Q: What does r²SCAN give for the AlLa₂O₆Ru(11-20) surface (R-3) (11.1 Å film)?
A: The surface energy is 1.32 J/m².

Q: What does r²SCAN give for a (100) film of MgCdZn4O6 (about 13 Å thick ({001} on the underlying tetragonal axes), with Sn for the outermost Zn)?
A: The E_vac − E_VBM is 5.31 eV.